TaC (Fm-3m, #225), dissolved Pt, rich conditions defined by equilibrium with the elemental solids or by vacancy formation energies falling to zero, other intermetallic or compound phases disregarded; optB86b-vdW on r2SCAN geometries (remark: the same calculation in r2SCAN missed its lab check); equilibrium activation energy of diffusion by C vacancies, from its most stable site (Ta-rich) 3.24 eV; equilibrium activation energy of diffusion by C vacancies, from its most stable site (C-rich) 3.98 eV